First-principles data

YBO<sub>2</sub>Te (Cmc2<sub>1</sub>) was studied in DFT (r2SCAN), where its energy spacing of the two uppermost valence bands equals 0.66 eV. Within DFT (r2SCAN), Na<sub>10</sub>O<sub>3</sub>Br<sub>4</sub> (I4/mmm) is found to have an energy spacing of the two uppermost valence bands of 0.00 eV. the calcium cobalt hydride Ca<sub>2</sub>CoH<sub>5</sub> (I4mm) was studied in DFT (r2SCAN), where its energy spacing of the two uppermost valence bands equals 1.28 eV. Within DFT (r2SCAN), the barium yttrium copper sulfide Ba<sub>2</sub>YCu<sub>5</sub>S<sub>6</sub> (C2/m) is found to have an energy spacing of the two uppermost valence bands of 0.06 eV. the actinium beryllium aluminum oxide AcBeAlO<sub>4</sub> (I-4) was studied in DFT (r2SCAN), where its energy spacing of the two uppermost valence bands equals 0.00 eV. the strontium calcium phosphide Sr<sub>2</sub>CaP<sub>4</sub> (Fdd2) was studied in r2SCAN+rVV10, where its energy spacing of the two uppermost valence bands equals 0.12 eV. the rubidium magnesium bismuth antimonide RbMg<sub>4</sub>BiSb<sub>2</sub> (P4/mmm) was studied in r2SCAN+rVV10, where its energy spacing of the two uppermost valence bands equals 0.09 eV. the barium cadmium bismuth fluoride BaCdBiF (P4/nmm) was studied in r2SCAN+rVV10, where its energy spacing of the two uppermost valence bands equals 0.00 eV. Within r2SCAN+rVV10, RbTlSe (P21/m) is found to have an energy spacing of the two uppermost valence bands of 0.88 eV. CaYAuTe<sub>2</sub>Se (Cmcm) was studied in r2SCAN+rVV10, where its energy spacing of the two uppermost valence bands equals 0.00 eV. Cs5H3At2 (C2/m) was studied in r2SCAN+rVV10, where its energy spacing of the two uppermost valence bands equals 0.19 eV. Within DFT (r2SCAN), Mg2ZrTiN4 (P2/m) is found to have an energy spacing of the two uppermost valence bands of 0.00 eV. Within r2SCAN+rVV10, C<sub>16</sub>H<sub>20</sub>N<sub>2</sub> (P2<sub>1</sub>/c) is found to have an energy spacing of the two uppermost valence bands of 0.00 eV. C<sub>12</sub>H<sub>26</sub>Cl<sub>2</sub>N<sub>2</sub>O<sub>2</sub> (P-1) was studied in r2SCAN+rVV10, where its energy spacing of the two uppermost valence bands equals 0.01 eV. Within DFT (r2SCAN), Li4DyHo3S8 (R-3m) is found to have an energy spacing of the two uppermost valence bands of 0.05 eV. Within DFT (r2SCAN), Cs<sub>2</sub>Pt(IO<sub>3</sub>)<sub>6</sub> (R-3) is found to have an energy spacing of the two uppermost valence bands of 0.01 eV.